First-principles data

Calculations on a neutral He interstitial in Mg<sub>2</sub>CuAs<sub>2</sub>O<sub>8</sub> [P-1] (26-atom cell) with PBEsol+DMFT yield a largest lasting moment of a d shell in the paramagnet of 0.870 μB and a largest instantaneous moment of a d shell of 0.943 μB.
Calculations on substitutional Pt on the Au site (next to 11 Au and 1 Ti) in TiAu<sub>8</sub> intermetallic [I4/mmm] (1 in 24) with TM (remark: doubtful: it includes the strain energy of another functional's geometry) yield a substitution energy of -0.18 eV.
Calculations on FrNaLiP (francium sodium lithium phosphide) [Pmn2<sub>1</sub>] with HSE yield a volume of 29.4 Å³ per atom.
With HSE, we obtain for a neutral missing Cu atom (site 2 of 2) in CaPd<sub>6</sub>Cu<sub>6</sub> intermetallic [C2/m] (26-atom cell, from the pure elements) (remark: doubtful: it includes the strain energy of another functional's geometry) a formation energy of 1.11 eV.
With r²SCAN+rVV10, we obtain for TiPd<sub>3</sub> intermetallic [I4/mmm] a density of states within about 0.4 eV of the Fermi level of 0.568 states/eV per atom.
With DFT-LDA, we obtain for an atomically thin sheet of CdI2-type silicon(IV) sulfide (2 layers) a calculated band gap of 1.23 eV.
Calculations on substitutional N on the C site (site 4 of 4) in GeSi<sub>3</sub>C<sub>3</sub>Sn [C2] (1 in 12) with GGA-PBEsol (remark: doubtful: this method may have relaxed the cell to another structure than the given one) yield a substitution energy of -0.34 eV.
With GGA-PBEsol, we obtain for the (11-20) surface of SrMnF6 [R-3m] (10.7 Å film) a net magnetic moment of 0.38 μB per atom.
With GGA-PBEsol, we obtain for the (11-20) facet of PtPd<sub>2</sub>Au intermetallic [C2/m] (6.9 Å film) a work function of 4.99 eV.
With r²SCAN, we obtain for orthorhombic perovskite yttrium indate a formation energy of -2.82 eV per atom.
Calculations on a neutral missing Hf atom in Hf<sub>4</sub>NbN<sub>5</sub> (hafnium niobium nitride) [I4/m] (30-atom cell) with GGA-PBEsol yield a density of states within about 0.4 eV of the Fermi level of 0.287 states/eV per atom.
Calculations on the (001) facet of BaRhIn<sub>2</sub> intermetallic [Cmcm] (16.0 Å film) with PET-OMAD-S (machine-learned potential) yield a surface energy of 0.84 J/m².